{"compound": "Sr3LaO4", "space_group": "No. 139", "system": "(100)-oriented surface", "method": "r²SCAN", "γ_surf [J/m2]": 0.52}
{"compound": "zircon-type TaBO4", "method": "DD-r2SCANH with spin-orbit coupling", "lowest direct band-to-band transition energy minus band gap in DD-r2SCANH [eV]": 0.04}
{"compound": "BiSb", "space_group": "No. 160", "method": "r2SCAN, with independent particles", "optical constant k of the film at 193 nm": 1.54, "193 nm refractive index (RI) of the film": 0.89}
{"compound": "Ce2O2Se", "space_group": "No. 58", "method": "r²SCAN", "formation energy from the elements [eV/atom]": -3.31}